DFT results

## orthorhombic Sc11Ag4In9 in Cmmm, no. 65
DFT (r2SCAN) results
per-atom electron population of the occupied In(5p) states: 2.6
normalized first moment of the occupied In 5p projected density of states about EF: -2.60 eV

## monoclinic ordered AgAlTe1.5Se0.5 in C2, no. 5
r2SCAN+rVV10 results
electron effective mass mn* (density of states): 0.16 mₑ
Nc at room temperature: 1.5e+18 cm^-3
splitting between the lowest and second-lowest conduction bands: 0.70 eV
hole mass: 0.54 mₑ
hole DOS mass mdh: 0.64 mₑ
effective density of states for holes at room temperature: 1.3e+19 cm^-3

## monoclinic AgBi4S7 in Cm, no. 8
r2SCAN+rVV10 results
crystal density: 6.61 g cm⁻³

## CoPd2Al3 in P4/mmm
DFT (r2SCAN) results
largest sphere-integrated spin magnetic moment: 1.03 μ_B

## hexagonal Hf5ZnBi3 in P63/mcm, no. 193
DFT (r2SCAN) results
unscreened Drude ħω_p: 2.66 eV
minimum principal-axis bare plasma energy ħω_p,min: 2.43 eV
lowest volume plasmon energy Ep: 17.73 eV
plasmonic figure of merit −ε′/ε″ at 633 nm: 0.03
αs (opaque sample): 43 %
visible transmittance T_vis at a film thickness of 10 nm: 24 %

## MnPd7Sb2 in I4/mmm
DFT (r2SCAN) results
volume: 17.5 Å³/atom

## rhombohedral Na4Hf2Ge3O12 in R-3c, no. 167
DFT (r2SCAN) results
electron effective mass in the ab plane: 0.45 mₑ
electron effective mass along [001]: 0.50 mₑ

## Ac2PbAt2 in R-3m
r2SCAN+rVV10 shifted to the HSE06 gap results
static refractive index n(0): 3.30
high-frequency dielectric constant ε∞: 10.9
optical constant n at 589 nm: 3.19
long-wavelength birefringence: 0.617
optical anisotropy Δn (589 nm): 0.571
photon energy at which the direct absorption coefficient reaches 1 μm⁻¹: 0.87 eV

## monoclinic SbAtBr2 in C2/m, no. 12
r2SCAN + SOC results
spin-orbit-induced spin splitting in the valence band: 0.00 meV
k-linear spin-splitting coefficient of the valence band: 0.00 eV Å
SOC-induced conduction-band spin splitting: 0.00 meV
CB spin-splitting coefficient α: 0.00 eV Å

## Sr2Au3ZnGe4 in P-4m2
DFT (r2SCAN) results
shear modulus G: 24.6 GPa
Young modulus: 66.7 GPa
Poisson's ratio: 0.36
crystal density: 8.80 g cm⁻³
bulk modulus of elasticity: 77.1 GPa
universal anisotropic index: 0.21

## monoclinic Rb2PmSmTe4 in P2/m, no. 10
r2SCAN+rVV10 results
volume: 38.1 Å³/atom

## trigonal InAlVF6 in P312, no. 149
r2SCAN+U results
paramagnetic Curie temperature θp: -1.4 K

## rhombohedral potassium iodate
DFT (r2SCAN) results
I quadrupolar coupling magnitude: 877 MHz
maximum iodine nuclear quadrupole resonance (NQR) frequency: 263 MHz
zz component of the O electric-field-gradient tensor in its principal axis system: 13.9 ×10²¹ V/m²
EFG asymmetry (O): 0.07
O quadrupolar coupling magnitude: 8.57 MHz
maximum oxygen nuclear quadrupole resonance (NQR) frequency: 2.57 MHz

## orthorhombic CaYIrGa in Amm2, no. 38
DFT (r2SCAN) results
hyperbolic window width: 0.00 eV
average interband contribution to Im(ε) in the 800–2500 nm range: 38

## tetragonal potassium trifluoromanganate in I4/mcm, no. 140
r2SCAN+U results
bulk modulus B: 65 GPa
experiment: KMnF3 (cubic perovskite, Pm-3m): bulk modulus = 64.89 GPa (298 K, adiabatic, from single-crystal elastic constants, ultrasonic pulse)

## orthorhombic Au4In2SnSb in Fmmm, no. 69, 121Sb Mössbauer spectroscopy
DFT (r2SCAN) results
Sb isomer shift δ (vs. InSb): -1.74 mm/s
Sb Mössbauer quadrupole coupling constant e²qQ: -1.08 mm/s
zz component of the Sb electric-field-gradient tensor in its principal axis system: 2.47 ×10²¹ V/m²
EFG asymmetry (Sb): 0.64